Computed values

When an In atom (bonded to 5 O; 3.54 Å from the defect) at interstitial H (charge -1; as H on metal; nearest metals In at 1.9 Å, Zn at 2.0 Å, In at 2.2 Å, In at 3.0 Å and In at 3.4 Å) in a-In-Zn-O (cation ratio In:Zn = 1:1) is calculated with HSE06 on r2SCAN geometries (remark: such values missed their lab check, which had only other elements; a learned potential made the glass; usually not the lowest form at this charge; includes a lasting rearrangement of the glass), the nuclear quadrupole interaction constant C_Q(¹¹⁵In) is -322 MHz. When an In atom (bonded to 6 O; 3.85 Å from the defect) at an O vacancy with one H 2.1 Å away (charge -1; as H on metal; the missing O was bonded to 2 Ga and 1 Zn; the metals nearest to the vacant site are Ga at 1.4 Å, Ga at 1.4 Å, Zn at 2.1 Å, In at 3.1 Å and Zn at 3.1 Å) in amorphous In-Ga-Zn oxide (In:Ga:Zn = 1:1:2) is calculated with HSE06 on r2SCAN geometries (remark: such values missed their lab check, which had only other elements; a learned potential made the glass; metals trap two of the electrons, and in HSE06 such forms are almost never as stable as charge +1), the nuclear quadrupole interaction constant C_Q(¹¹⁵In) is 325 MHz. We ran LAK on r2SCAN geometries on an In atom (bonded to 5 O at 2.09 to 2.24 Å) in amorphous InGaZnO_x (In/Ga/Zn molar ratio 10/1/1) (quenched structure 6, no defects) (remark: such values missed their lab check, which had only other elements; a learned potential made the glass) and found that its nuclear quadrupole interaction constant C_Q(¹¹⁵In) is 335 MHz. When an In atom (bonded to 5 O; to 6 O without the defect; 3.88 Å from the defect) at an O vacancy holding two H (charge +2; as one H on metal and a hydroxyl; the missing O was bonded to 1 In, 1 Ga and 1 Zn; nearest metals Zn at 1.9 Å, Ga at 1.9 Å, In at 2.3 Å, Ga at 3.3 Å and In at 3.7 Å) in amorphous InGaZnO_x (In/Ga/Zn molar ratio 3/2/1) is calculated with HSE06 on r2SCAN geometries (remark: such values missed their lab check, which had only other elements; a learned potential made the glass), the nuclear quadrupole interaction constant C_Q(¹¹⁵In) is -163 MHz.